Computed values

Crystal; Case; Functional; Remark; Result
gas-phase DI process e⁻ + InH(NH2)2 → 2e⁻ + InH(NH2)⁺ + NH2; -; PBE0-D3(BJ)//ωB97X-D3(BJ); "not checked against measurements; a structure keeps a stray imaginary mode"; Eth (thermochemical, 0 K) 9.67 eV
Hf0.5Zr0.5O2 (Pca2₁) doped with Ce at 6.25% of the cation sublattice; (111) film, 0% biaxial strain, Hf15Zr15Ce2O64 SQS cell, homogeneous polarization switching with polar and spacer layers interchanged; r²SCAN+rVV10; -; "average relative displacement of anions and cations on polarization reversal 0.557 angstrom; effective charge of an anion over its travel -1.95 e"